Compound, Symmetry, Method, Remark, Magnetic moment [μB per atom]
IrLa₂, R3̄m, DFT-r2SCAN, the magnetic order is undecided, 0.13
Co₃NiGe₆Te₆, R3̄, DFT-r2SCAN, the magnetic order is undecided, 0.05